| Compound | Space group | System | Theory | Remark | Result |
|---|---|---|---|---|---|
| baddeleyite (ZrO2) | - | Cl_O-F_O associate, energetically preferred configuration in each charge state | HSE06 | the supercell may bias an open shell's anisotropy; not checked against measurements | formation energy shift per percent of tensile biaxial (001) strain, q = +1, at EF = EV -199 meV/%; strain derivative of the defect formation energy under uniaxial tension along [100], charge state +1, Fermi level at the VBM 3 meV/% |
| bixbyite In2O3 | - | F_O-Mg_In associate, energetically preferred configuration in each charge state | HSEsol | the supercell may bias an open shell's anisotropy; not checked against measurements | biaxial strain coefficient of the defect formation energy ((001) plane, tensile positive), lowest value over all orientations, charge state +1, Fermi energy at the valence-band edge -1 meV/%; (dE_f/dε_∥)_max over orientations, (001) biaxial strain, tension positive, q = +1, EF = E_VBM 54 meV/%; strain derivative of the defect formation energy for uniaxial stress along [110] (tensile strain positive), charge state +1, EF at the VBM, minimum over defect orientations -3 meV/%; max ∂E_form/∂ε for [110] uniaxial stress, tension positive, maximum taken over orientations, charge state q = +1, εF = VBM 25 meV/% |
| baddeleyite-type HfO2 | - | Mo_i defect, energetically preferred configuration in each charge state | HSE06 | the supercell may bias an open shell's anisotropy; not checked against measurements | formation energy shift per percent of tensile biaxial (001) strain, q = +2, at EF = EV -73 meV/%; strain derivative of the defect formation energy under uniaxial tension along [100], charge state +2, Fermi level at the VBM 54 meV/% |
| β-Si3N4 | - | Ti_i defect, energetically preferred configuration in each charge state | r²SCAN | the supercell may bias an open shell's anisotropy; not checked against measurements | formation energy shift per percent of tensile biaxial (001) strain, q = +2, at EF = EV -108 meV/%; strain derivative of the defect formation energy under uniaxial tension along [100], charge state +2, Fermi level at the VBM -31 meV/% |
| β-Ga2O3 | - | Co_Ga defect, energetically preferred configuration in each charge state | r²SCAN | the supercell may bias an open shell's anisotropy; not checked against measurements | formation energy shift per percent of tensile biaxial (001) strain, q = -1, at EF = EV -67 meV/%; strain derivative of the defect formation energy under uniaxial tension along [100], charge state -1, Fermi level at the VBM -13 meV/% |
| hafnon (HfSiO4) | - | Mn_Hf defect, energetically preferred configuration in each charge state | DD-r2SCAN | the supercell may bias an open shell's anisotropy; not checked against measurements | formation energy shift per percent of tensile biaxial (001) strain, q = -2, at EF = EV -74 meV/%; strain derivative of the defect formation energy under uniaxial tension along [100], charge state -2, Fermi level at the VBM -35 meV/% |
| cubic Y2O3 | Ia-3 | Zr on Y's site, in its lowest form at each charge | HSE06 | the supercell may bias an open shell's anisotropy; not checked against measurements | rate of change of formation energy with (001) in-plane biaxial tensile strain at charge 0 46 meV/%; strain derivative of the defect formation energy for uniaxial stress along [110] (tensile strain positive), charge state 0, minimum over defect orientations 8 meV/%; rate of change of the formation energy with uniaxial-stress tensile strain along [110], q = 0, highest value over orientations 30 meV/% |
| sapphire (Al2O3) | - | Cl_O-V_O associate, energetically preferred configuration in each charge state | DD-r2SCAN | the pair may not be bound; the supercell may bias an open shell's anisotropy; not checked against measurements | formation energy shift per percent of tensile biaxial (001) strain, q = +2, at EF = EV -206 meV/%; strain derivative of the defect formation energy for uniaxial stress along [100] (tensile strain positive), charge state +2, EF at the VBM, minimum over defect orientations -129 meV/%; max ∂E_form/∂ε for [100] uniaxial stress, tension positive, maximum taken over orientations, charge state q = +2, εF = VBM -33 meV/% |
| InGaZnO4 | P2/m | N on O's site next to W on In's site, with its cations ordered, in its lowest form at each charge | HSE06 | the supercell may bias an open shell's anisotropy; not checked against measurements | formation energy shift per percent of tensile biaxial (001) strain, q = +1, at EF = EV 144 meV/%; strain derivative of the defect formation energy under uniaxial tension along [100], charge state +1, Fermi level at the VBM 49 meV/% |
| HfZrO4 | Pc | Mn on Hf's site, an ordered alloy, in its lowest form at each charge | r²SCAN | the supercell may bias an open shell's anisotropy; not checked against measurements | rate of change of formation energy with (001) in-plane biaxial tensile strain at charge 0 54 meV/%; dE_f/dε (uniaxial stress ∥ [100], tensile ε > 0, q = 0) -18 meV/% |
| alpha-quartz SiO2 | P3_221 | C_Si-Cu_i associate, energetically preferred configuration in each charge state | HSEsol | the supercell may bias an open shell's anisotropy; not checked against measurements | rate of change of formation energy with (001) in-plane biaxial tensile strain at charge 0 -181 meV/%; strain derivative of the defect formation energy for uniaxial stress along [100] (tensile strain positive), charge state 0, minimum over defect orientations -95 meV/%; rate of change of the formation energy with uniaxial-stress tensile strain along [100], q = 0, highest value over orientations -51 meV/% |
| magnesium oxide (MgO) | - | V_O defect, energetically preferred configuration in each charge state | DD-r2SCAN | the supercell may bias an open shell's anisotropy; not checked against measurements | formation energy shift per percent of tensile biaxial (001) strain, q = +1, at EF = EV -38 meV/%; strain derivative of the defect formation energy under uniaxial tension along [110], charge state +1, Fermi level at the VBM -18 meV/% |